{"compound": "NbSe2", "space_group": "P6_3/mmc", "system": "Se-site Ge (site 2 of 2), 1 in 32", "method": "r2SCAN+D3(BJ)", "lattice constant a [Å]": 3.464, "unit-cell parameter c [Å]": 24.72, "doped-site bond distance d_avg, averaged over the 3 nearest neighbours [Å]": 2.705, "volumetric strain based on volume per atom [%]": -1.495}